DFT results

compound  case  theory  remark  energy of the heaped or upright form less the flat-lying form [eV]
Ni_3 cluster on 1L-MoSe2  unreacted adsorbed state  rev-vdW-DF2  the same calculation in r2SCAN+rVV10 missed its lab check; rests on an intact structure that is metastable against reacting with the surface  0.56
Sn_3 on TiN(111) whose next N layer is fully replaced by NH  unreacted adsorbed state  RPBE  the same calculation in r2SCAN+rVV10 missed its lab check; an idealized termination  0.00
Ti_4 cluster on 1L-WSe2  unreacted adsorbed state  HSE06+D3(BJ)//r2SCAN+rVV10  the same calculation in r2SCAN+rVV10 missed its lab check  -0.27
a 3-atom Ir cluster on bare MgO(100)  unreacted with the surface  r2SCAN+rVV10  this method missed its lab check  -0.68
3-atom tin nucleus on the graphene surface  unreacted adsorbed state  DFT (PBEsol)  the same calculation in r2SCAN+rVV10 missed its lab check; the heaped form may be barely stable, or a saddle  0.02
Co6/Rh(111)  unreacted adsorbed state  DFT (PBEsol)  the same calculation in r2SCAN+rVV10 missed its lab check  0.91
cluster of 5 iridium atoms on the otherwise adsorbate-free (110) face of rutile TiO2  unreacted adsorbed state  r2SCAN+rVV10  this method missed its lab check; depends on the slab's thickness  -1.16
a 5-atom Au cluster on Ta(110)  unreacted with the surface  DFT (PBEsol)  the same calculation in r2SCAN+rVV10 missed its lab check  1.58
cluster of 5 Au atoms on the clean Ta termination of θ-TaN(0001)  unreacted adsorbed state  DFT (PBEsol)  the same calculation in r2SCAN+rVV10 missed its lab check  1.23
a 4-atom Sb cluster on bare AlN(10-10)  unreacted with the surface  DFT (PBEsol)  the same calculation in r2SCAN+rVV10 missed its lab check  1.31
Rh4 cluster adsorbed on clean ZrN(100)  unreacted adsorbed state  RPBE  the same calculation in r2SCAN+rVV10 missed its lab check; the program warned about an electronic state  -0.22
a 3-atom Al cluster on Mo(110)  unreacted with the surface  RPBE  the same calculation in r2SCAN+rVV10 missed its lab check  1.68
a 2-atom Mo cluster on α-cristobalite SiO2(101) with 4.9 Si-H per nm²  unreacted with the surface  DFT (PBEsol)  the same calculation in r2SCAN+rVV10 missed its lab check; rests on an intact structure that is metastable against reacting with the surface  -0.09
ruthenium cluster (n = 5) on a bare monoclinic-phase HfO2(-111) substrate  unreacted adsorbed state  rev-vdW-DF2  the same calculation in r2SCAN+rVV10 missed its lab check  -1.15
W4/Ti(0001)  unreacted adsorbed state  DFT (PBEsol)  the same calculation in r2SCAN+rVV10 missed its lab check; the program warned about an electronic state; the slab's magnetism may be an artefact  1.72
Ru_3 adsorbed on a 2D h-BN monolayer  unreacted adsorbed state  rev-vdW-DF2  the same calculation in r2SCAN+rVV10 missed its lab check  -0.83
Au2/Cu(111)  unreacted adsorbed state  RPBE  the same calculation in r2SCAN+rVV10 missed its lab check  0.99
a 5-atom Cu cluster on Co(0001)  unreacted with the surface  r2SCAN+rVV10  this method missed its lab check  0.65
Al4/Ir(111)  unreacted adsorbed state  DFT (PBEsol)  the same calculation in r2SCAN+rVV10 missed its lab check  1.67
cluster of 2 molybdenum atoms on the (0001) face of α-Al2O3 fluorinated with 15.3 bridging fluorine atoms per square nanometer  unreacted adsorbed state  HSE06+D3(BJ)//r2SCAN+rVV10  the same calculation in r2SCAN+rVV10 missed its lab check  0.03
a 3-atom Al cluster on monolayer 1T-PtSe2  unreacted with the surface  rev-vdW-DF2  the same calculation in r2SCAN+rVV10 missed its lab check; rests on an intact structure that is metastable against reacting with the surface; the flat form isn't level  0.03
4-atom indium cluster on oxygen-covered Ru(0001) (1/4 monolayer, hcp hollows, 2×2)  unreacted adsorbed state  RPBE  the same calculation in r2SCAN+rVV10 missed its lab check  0.48
Rh5 cluster adsorbed on clean RuO2(110)  unreacted adsorbed state  RPBE  the same calculation in r2SCAN+rVV10 missed its lab check; the slab's magnetism may be an artefact  -1.43
Ru_5 cluster on 1L-WS2  unreacted adsorbed state  r2SCAN+rVV10  this method missed its lab check; the flat form isn't level  -1.62
Cu4/Al(111)  unreacted adsorbed state  RPBE  the same calculation in r2SCAN+rVV10 missed its lab check  0.65
a 5-atom Ag cluster on Si(100)-(2×1), with one H on each dimer atom  unreacted with the surface  r2SCAN+rVV10  this method missed its lab check  0.28
Cu4 cluster on freestanding monolayer MoS2 with one in 16 top S atoms missing  unreacted adsorbed state  HSE06+D3(BJ)//r2SCAN+rVV10  the same calculation in r2SCAN+rVV10 missed its lab check; the flat form isn't level  -0.52